Calculated properties

r²SCAN+rVV10 gives an ultrathin sheet of Pt1 S1 Se3 Sn1 (Cm) (2 layers) (remark: doubtful) an EA of 5.08 eV.